Simulation summary

Q: What does optB88-vdW//rev-vdW-DF2 give for the (111) face of titanium monosilicide [Pnma] (outer planes as cut: Si/Ti/Si/Ti at depths of 0.0/0.6/0.8/1.0 Å, axes: 6.5 × 3.6 × 5.0 Å) (remark: not checked against measurements)?
A: The work function is 4.60 eV.

Task: estimate the r²SCAN+rVV10 result for an O atom (bonded to C, and to W of the surface) of intact adsorbed Mo(CO)6 on pristine tungsten (110) substrate (adsorbate coverage of 0.88 per nm²) (remark: at best metastable, as a reacted form is lower).
Answer: bond length O-C 1.28 Å, bond length O-W (to the surface) 2.11 Å and height above the adsorbate-free surface's top heavy atom 2.2 Å

Task: estimate the r²SCAN+rVV10 result for a surface O atom (bonded to 2 Ga, and to Zr of the adsorbate; 0.2 Å below the adsorbate-free surface's top heavy atom) beside intact adsorbed ZrCp(NMe2)3 on clean a-InGaZnO4 slab (adsorbate coverage of 0.86 per nm²) (remark: one small patch, and a learned potential made the glass; at best metastable, as a reacted form is lower).
Answer: shortest bond length O-Ga 1.83 Å, longest bond length O-Ga 2.12 Å and bond length O-Zr (to the adsorbate) 2.12 Å

Q: What does rev-vdW-DF2 on r²SCAN+rVV10 geometries give for Zr adatom on a free-standing 1T-HfS2 monolayer with a nearest-neighbour S divacancy across the layer, one vacancy in the top and one in the bottom face (remark: the same calculation in r2SCAN+rVV10 missed its lab check; includes a lasting relaxation of the sheet)?
A: The energy relative to the free atom (at the transition state for passing through) is -4.25 eV and the energy relative to an adatom on the pristine sheet (at the transition state for passing through) is 1.15 eV.

Task: estimate the PBEsol result for the band of the less bonded N-H stretch of hydrogen-bonded NH2 bonded to Si (one mode per cell) at the reacting site after the step N-H* + Hf(NMe2)4 → N-Hf(NMe2)3* + HNMe2 on NH2/NH-terminated β-Si3N4(0001) (6.0 NH2 nm⁻², 6.0 NH nm⁻²) (cell area 1.5 nm²) (remark: not checked against measurements; the product may have lower forms).
Answer: infrared intensity (per cell, field normal to the surface) 24 km/mol

Task: estimate the ωB97M-V/SMD//B3LYP-D4 with no outer waters result for the aqueous conversion of [Fe(C2H8N2)(OH)(H2O)3]²⁺ (octahedral, sextet, ligand bound by 2 amine N) to [Fe(C2H8N2)(OH)(H2O)2]²⁺ (trigonal bipyramidal, sextet, ligand bound by 2 amine N) (balanced by liquid water; ligand, in any protonation state: ethylenediamine) (remark: not checked against measurements).
Answer: standard Gibbs energy change at 25 °C 21.9 kJ/mol

Task: estimate the r²SCAN-D4//ωB97X-D3(BJ) result for the gas-phase dissociation SnH2Me2 → SnHMe2 + H (remark: not checked against measurements).
Answer: bond dissociation energy at 0 K 3.12 eV

Task: estimate the rev-vdW-DF2 result for an ordered monolayer of the phosphonic acid C6H7O3P (R-PO(OH)2 → RPO3* + H2, R = phenyl) on pristine (111) facet of Cu (surface density 5.21 molecules per nm², 2 in each cell) (remark: this kind of calculation missed its lab check; includes a rearrangement of the surface; without spin, though the layer may be magnetic).
Answer: monolayer thickness (from the uncoated surface's top atom to the molecules', not counting H) 6.9 Å